DFT results

IrCoGeSi [Pmn21] by BEEF-vdW → formation energy -0.37 eV per atom
orthorhombic ordered Ge0.25Sn0.75 [No. 67] by SOGGA → formation energy 0.12 eV per atom